Formula  Space group  System  experiment  Theory  Remark  Work function φ [eV]
Nb  -  slab cut parallel to the (111) plane, ca. 8 Å thick, outermost niobium exchanged for tantalum  -  DFT (PBEsol)  -  3.9
TaNbN2  No. 187  (11-20) surface plane, film 4.5 angstroms in thickness  -  DFT (PBEsol)  -  3.8
Hf2CSi  Pmn21  (100) surface, 4.8 Å film  -  DFT (PBEsol)  -  3.6
AlBAs2  No. 160  (11-20) surface plane, film 5.6 angstroms in thickness  -  r2SCAN meta-GGA  -  5.2
Ge5Si3C2  No. 8  (010) surface plane, film 5.5 angstroms in thickness  -  DFT-LDA  -  4.6
2H-BaMnO3  No. 194  (11-20) surface plane, film 11.5 angstroms in thickness  -  DFT (PBEsol)  not the ground state  4.1
RuCuAl4  No. 123  (101) surface plane, film 13.4 angstroms in thickness  -  DFT-LDA  -  4.4
NiAg  No. 221  (110) surface plane, film 17.0 angstroms in thickness  -  DFT (PBE)  -  4.5
rocksalt TiN  -  (110) surface plane, film 6.0 angstroms in thickness  TiN (Fm-3m): work function 4.6 eV  DFT (PBEsol)  -  3.3
Mg2Si  -  slab cut parallel to the (110) plane, ca. 11 Å thick, outermost magnesium exchanged for lead  -  SCAN  -  3.6
PdNiB  No. 31  (100) surface plane, film 6.1 angstroms in thickness  -  DFT (PBE)  -  4.9
RhNiAl2  P4/mmm  (110) surface, 8.3 Å film  -  r2SCAN meta-GGA  -  4.8
AuSbTe2  No. 160  (11-20) surface plane, film 8.3 angstroms in thickness  -  DFT (PBEsol)  -  4.9
Janus PtSSe  No. 156  two-dimensional (2D) nanosheet, 5-layer slab  -  rev-vdW-DF2  doubtful  5.8
FeCoPd  No. 107  (110) surface plane, film 9.7 angstroms in thickness  -  DFT (PBEsol)  -  4.8
CoFe  No. 11  (010) surface plane, film 16.0 angstroms in thickness  -  PW91  -  4.8